compound	symmetry	theory	colour CIELAB (L*)	colour CIELAB (a*)	colour CIELAB (b*)	colour CIELAB (C*)
Ni7Au2	P-31m	r2SCAN meta-GGA	86	0.00	5	5
tetragonal Mn₆RuIr	P4/m	r2SCAN meta-GGA	81	0.00	2	2
tetragonal ordered BaMg₀.₈Zn₀.₂	P4/mmm	r2SCAN meta-GGA	79	-5	2	6
orthorhombic Hf₂ZrS	Cmcm	r2SCAN meta-GGA	79	0.00	6	6
Pt9ZnSb2	P4/mmm	r2SCAN meta-GGA	83	-3	1	3
LaMg6In4	P-6m2	r2SCAN meta-GGA	85	0.00	-3	3
monoclinic Ag₂AuGe	C2/c	r2SCAN meta-GGA	88	-1	4	5
Fe2NiAl4	I4/mmm	r2SCAN meta-GGA	80	2	7	8
orthorhombic YCo₂Al	Pmma	r2SCAN meta-GGA	78	3	-2	4
rhombohedral Th₂RuSe	R3̄m	r2SCAN+rVV10	72	2	5	5
tetragonal TiCuAg	P4/nmm	r2SCAN meta-GGA	86	-4	10	10
orthorhombic TiIr₂	Cmmm	r2SCAN meta-GGA	81	0.00	-2	2
tetragonal Rh₈Zn	I4/mmm	r2SCAN meta-GGA	90	0.00	3	3
Pt5CdGe	P4/mmm	r2SCAN meta-GGA	84	-3	2	3
HoFe4Al8	I4/mmm	r2SCAN meta-GGA	75	4	1	4
MgAg2In	Fm-3m	r2SCAN meta-GGA	85	1	-6	6
Mg6Ir5Cu	Cmmm	r2SCAN meta-GGA	83	2	6	6
cubic Y₄N₃	Pm3̄m	r2SCAN meta-GGA	58	9	1	9
cubic LaMgZnAl	F4̄3m	r2SCAN meta-GGA	82	0.00	-4	4
monoclinic CoTeSe₂	P2₁/m	r2SCAN+rVV10	74	-1	1	1
Ta4ZnAlC2	P-6m2	r2SCAN meta-GGA	73	5	3	6
cubic Y₆Al₂N	Fm3̄m	r2SCAN meta-GGA	78	6	1	6
hexagonal Y₂AsTe	P6₃/mmc	r2SCAN+rVV10	64	1	4	5
Ti2Mo	Pnma	r2SCAN meta-GGA	81	1	1	1